| Compound | Symmetry | Functional | Magnetic moment [μ_B/atom] |
|---|---|---|---|
| ZnCo₃Fe₈O₁₆ | P1 | r²SCAN+U | 0.68 |